Simulation summary

## Ca₂O₄Ti (Pnma), vanadium-for-titanium substitution
r2SCAN with HSE06 band edges results
zero-phonon line energy E_ZPL for capture of a hole by the defect with charge 0: 3.75 eV
lattice relaxation energy for hole capture by the 0 charge state: 1.12 eV
average phonon energy for hole capture in charge state 0: 79 meV
Huang–Rhys factor (lower bound) for hole capture in the 0 charge state: 14.1
classical activation barrier to radiationless hole capture at a centre of charge 0: 1.54 eV
PL band maximum ħω_max for radiative capture of a VBM hole in charge state 0: 2.63 eV

## B₆Ba₃O₁₆Si₂ (P1̄), neutral V_Si center, Si-rich
r²SCAN results
ΔM_tot: 0.0 μB

## Ba₂C₆CaN₆O₆ (R3̄), K_Ba center
r2SCAN with HSE06 band edges results
remark: further charges may be stable
ε(−1/0) − Ev: 1.42 eV
Ec − ε(−1/0): 4.61 eV

## Li₂SeO₄·H₂O (P2₁), (201̄) surface, top layer 2 H (out of O2H2), then O (out of O2H2), O, LiO, LiSe, H2O (out of O2H2), 2 O, 2 O (out of O2H2) and LiSe, from the bulk band edges
HSE06 results
VBM depth below vacuum: 8.54 eV

## O₆P₂Sb (Cmcm), (110) surface, top layer O, then P
r²SCAN results
mean in-plane tensile surface stress: -0.5 N/m

## Mg2HgCdS4 (I-42m), (110) surface, ending in HgCdS2 over Mg2S2, from the bulk band edges
HSE06 results
EA: 4.45 eV

## ordered Hf₀.₅Zr₀.₅O₂ (P1̄), Hfᵢ center
r2SCAN with HSE06 band edges results
remark: further charges may be stable
ε(0/+1) − Ev: 4.49 eV
Ec − ε(0/+1): 0.89 eV

## Ag2GeO3 (P212121), Nd atom occupying an Ag lattice site, 4a site at x = 0.09, y = 0.13, z = 0.62, in equilibrium with the competing phases the host would decompose into
r2SCAN with HSE06 band edges results
remark: further charges may be stable
E_form (EF at midgap): 1.97 eV

## FeTaTe₂ (P2₁/c)
r2SCAN+rVV10 results
monolayer work function: 4.34 eV
net magnetic moment of the monolayer: 2 μB per formula unit
monolayer thickness excluding van der Waals radii: 4.55 Å
interlayer distance in the bulk crystal: 7.43 Å
distance of closest approach between atoms of different layers: 3.93 Å

## Bi2TeO6 (P21/c), C on O's site, site 4e at 0.31 0.15 0.01
r2SCAN with HSE06 band edges results
number of unpaired electrons (q = +4): 0.00
number of unpaired electrons (q = +3): 1
number of unpaired electrons (q = +2): 0.00
number of unpaired electrons (q = +1): 1
number of unpaired electrons (q = -2): 0.00

## bixbyite indium oxide, nearest-neighbor Hᵢ–Si_In pair
PBE0 results
complex binding energy for (Si_In–Hᵢ)⁺² formed from Si_In⁺¹ + Hᵢ⁺¹ (> 0 is attractive): 0.31 eV

## alumina (Al₂O₃) (Pbcn), C_O center, site 8d at 0.15 0.39 0.4
r2SCAN with HSE06 band edges results
number of unpaired electrons (q = +4): 0.00
number of unpaired electrons (q = +2): 0.00
number of unpaired electrons (q = +1): 1
number of unpaired electrons (q = -1): 1
number of unpaired electrons (q = -2): 0.00

## 1T-hafnium ditelluride
r2SCAN+rVV10 results
calculated SOC-corrected band gap: 0.00 eV

## HoNaSe₂ (R3̄m), (101̄1) surface, top layer half a layer of Na, then Se, from the bulk band edges
r2SCAN+rVV10 results
remark: 4f levels left out
EA: 3.00 eV

## Sc2Pt4GaAl (P-3m1), (10-10) surface, ending in half a plane of GaAl over ScPt2
r²SCAN results
E_vac − EF: 4.14 eV

## CuSSc₃ (Cmcm), (130) surface, top layer ScCu, then 2 Sc
r²SCAN results
mean in-plane tensile surface stress: 1.2 N/m